DFT results

HSEsol gives YLuO3 (0001) (R-3, #148) (film 9.9 angstroms in thickness) an E_vac − E_CBM of 0.85 eV.
mBEEF predicts that CoNi2Al2 (001) (I4/mmm, #139) (film 21.5 angstroms in thickness) has a work function of 4.68 eV.
r2SCAN+rVV10 predicts that B6P5N (P-62m, #189) has a mass density of 2.031 g/cm^3, an average nearest-neighbor distance of 1.718 Å, an a-axis lattice constant of 5.357 Å, a unit-cell parameter c of 7.690 Å, a mean nearest-neighbour (NN) distance of nitrogen for a coordination number of 3 of 1.504 Å and a mean nearest-neighbour (NN) distance of phosphorus for a coordination number of 3 of 1.848 Å.
rVV10 gives an ultrathin sheet of VSnPtS6 (Cm, #8) (2L) a cleavage energy of 0.45 J/m^2.